Q: What does RPA@PBEsol//r2SCAN+rVV10 give for EtSH adsorbed on bare α-quartz SiO2(0001), closed by siloxane bridges (undissociated, 0.70 molecules/nm²) (remark: not checked against measurements)?
A: The adsorption energy E_ads (negative = exothermic) is -0.21 eV.

Q: What does r2SCAN+rVV10//rev-vdW-DF2 give for BH3 adsorbed on Ru(0001) (remark: the same calculation in rev-vdW-DF2 missed its lab check)?
A: The E_ads (negative if bound) is -3.34 eV.

Task: estimate the r2SCAN+rVV10 result for Al(NMe2)3 adsorbed on amorphous Al2O3 with 7.2 OH per nm² (undissociated, 0.90 molecules/nm²) (remark: not checked against measurements; one small patch, and a learned potential made the glass; counts from the monomer, though the vapour can be largely dimers; the surface is metastable, as it has a lower form; at best metastable, as a reacted form is lower in r2SCAN+rVV10; a bond of the surface opens).
Answer: adsorption energy E_ads (negative = exothermic) -2.43 eV

Task: estimate the RPBE//rev-vdW-DF2 result for CH3NCH2 adsorbed on the Ni(111) surface (remark: the same calculation in rev-vdW-DF2 missed its lab check).
Answer: E_ads (negative if bound) -0.26 eV and E_f [CH4(g)/NH3(g)/H2(g) reference] 3.06 eV

Task: estimate the rev-vdW-DF2//r2SCAN+rVV10 result for HBr adsorbed on bare wurtzite ZnO(10-10) (coverage 0.75 per nm², intact) (remark: not checked against measurements; at best metastable, as a reacted form is lower in r2SCAN+rVV10).
Answer: adsorption energy E_ads (negative = exothermic) -0.54 eV

Q: What does r2SCAN+rVV10 give for H2O2 adsorbed on H-terminated Si(100)-(2×1) with one H per dimer atom (undissociated, 0.85 molecules/nm²) (remark: not checked against measurements; at best metastable, as a reacted form is lower in r2SCAN+rVV10)?
A: The adsorption energy E_ads (negative = exothermic) is -0.31 eV.

Q: What does rev-vdW-DF2//r2SCAN+rVV10 give for CF4 adsorbed on hydroxylated monoclinic HfO2(-111), with 2.3 terminal OH and 2.3 bridging OH per nm² (coverage 0.76 per nm², intact) (remark: not checked against measurements)?
A: The adsorption energy E_ads (negative = exothermic) is -0.24 eV.

Q: What does r2SCAN+rVV10//rev-vdW-DF2 give for CH3CH2CH3 adsorbed on Mo(111) (remark: the same calculation in rev-vdW-DF2 missed its lab check)?
A: The E_ads (negative if bound) is -0.52 eV and the reaction energy of formation from gaseous CH4 and gaseous H2 is 0.99 eV.

Q: What does r2SCAN+rVV10 give for CoCp(CO)2 adsorbed on bare monoclinic ZrO2(-111) (coverage 0.75 per nm², intact) (remark: not checked against measurements)?
A: The adsorption energy E_ads (negative = exothermic) is -1.53 eV.

Task: estimate the vdW-DF2 result for acetone adsorbed on TiN(111), with a full layer of O in the places of the next N (undissociated, 1.08 molecules/nm²) (remark: not checked against measurements; an idealized termination; a bond of the surface opens).
Answer: adsorption energy E_ads (negative = exothermic) -1.27 eV

Q: What does optB88-vdW//rev-vdW-DF2 give for CH3OH adsorbed on Ir(111) already carrying 11.6 F adatoms per square nanometre (slab area 1.03 × 10⁻¹⁴ cm² per cell) (remark: the same calculation in rev-vdW-DF2 missed its lab check on clean surfaces)?
A: The E_ads (negative if bound) is -2.01 eV and the weakening of adsorption relative to the clean surface (positive if weaker) is -1.28 eV.

Task: estimate the optB88-vdW//rev-vdW-DF2 result for CH3OH/t-WSi2(112) (Si-terminated) (remark: the same calculation in rev-vdW-DF2 missed its lab check).
Answer: E_ads (negative if bound) -0.72 eV and E_f [CH4(g)/H2O(g)/H2(g) reference] 0.43 eV

Task: estimate the vdW-DF2 result for AlMeCl2 adsorbed on bare Cu(111) (coverage 1.14 per nm², intact) (remark: the same calculation in r2SCAN+rVV10 missed its lab check; counts from the monomer, though the vapour can be largely dimers).
Answer: adsorption energy E_ads (negative = exothermic) -0.60 eV

Task: estimate the RPBE-D3//r2SCAN+rVV10 result for H2O adsorbed on GaN(10-10), with one F on each top Ga and one H on each top N (undissociated, 1.01 molecules/nm²) (remark: not checked against measurements).
Answer: adsorption energy E_ads (negative = exothermic) -0.61 eV

Q: What does RPBE//rev-vdW-DF2 give for CH3CH2OH on CO-precovered Rh(111) (9.9 CO/nm²) (slab area 1.01 × 10⁻¹⁴ cm² per cell) (remark: the same calculation in rev-vdW-DF2 missed its lab check on clean surfaces)?
A: The E_ads (negative if bound) is 0.54 eV and the weakening of adsorption relative to the clean surface (positive if weaker) is 0.49 eV.

Task: estimate the rev-vdW-DF2 result for Hf(OMe)4 adsorbed on bare β-Mo2N(001) (undissociated, 0.69 molecules/nm²) (remark: the same calculation in r2SCAN+rVV10 missed its lab check; counts from the monomer, though the vapour can be largely dimers; the surface is metastable, as it has a lower form).
Answer: adsorption energy E_ads (negative = exothermic) -3.74 eV

Q: What does r2SCAN+rVV10 give for SiMe3(OMe) adsorbed on bare anatase TiO2(101) (undissociated, 0.86 molecules/nm²) (remark: not checked against measurements)?
A: The adsorption energy E_ads (negative = exothermic) is -1.13 eV.

Task: estimate the HSE06-D3//r2SCAN+rVV10 result for iPrOH adsorbed on β-Si3N4(0001) with 6.0 OH and 6.0 NH per nm² (undissociated, 0.67 molecules/nm²) (remark: not checked against measurements; the surface is metastable, as it has a lower form).
Answer: adsorption energy E_ads (negative = exothermic) -0.82 eV

Task: estimate the r2SCAN+rVV10 result for NMe3 adsorbed on bare RuAl(110) (coverage 1.00 per nm², intact) (remark: this method missed its lab check).
Answer: adsorption energy E_ads (negative = exothermic) -1.26 eV

Q: What does r2SCAN+rVV10//rev-vdW-DF2 give for MoO2Cl2/t-MoSi2(112) (Si-terminated) (remark: the same calculation in rev-vdW-DF2 missed its lab check; some starts fell apart, so it may be short-lived)?
A: The E_ads (negative if bound) is -3.25 eV and the formation energy taking Mo(s), HCl(g), H2O(g) and H2(g) as the reference states is -3.57 eV.

Q: What does RPBE//rev-vdW-DF2 give for Al(C2H5)2Cl adsorbed on Al/Ni-terminated NiAl(110) (remark: the same calculation in rev-vdW-DF2 missed its lab check)?
A: The E_ads (negative if bound) is -0.23 eV and the formation energy taking Al(s), CH4(g), HCl(g) and H2(g) as the reference states is 1.90 eV.